Simulation summary

Crystal; Space group; System; Theory; Lattice thermal conductivity κl parallel to c at T = 300 K from Boltzmann transport calculations with the PBEsol functional [W m⁻¹ K⁻¹]
Ca3SnN3; R-3, rhombohedral; temperature: 300; DFT (PBEsol); 3.34
BaGa2SiS6; P1, triclinic; temperature: 300, grain: 20; DFT (PBEsol); 0.96
chalcopyrite BeSnP2; -; temperature: 300; DFT (PBEsol); 29.16
LiGaSe2; Pna21, orthorhombic; temperature: 300; DFT (PBEsol); 5.69